First-principles data

When Sr2ScO3Cl in P4/nmm (+3% uniaxial strain parallel to [110]) is calculated with r2SCAN, the strain energy is 7.491 meV per atom and the uniaxial normal stress (compression negative) is 4.717 GPa.